Calculated properties

At the DFT-PBEsol level, the rubidium indium arsenide RbInAs (space group #12) (remark: without LO-TO splitting) shows a highest optical phonon frequency at Γ of 184 cm-1.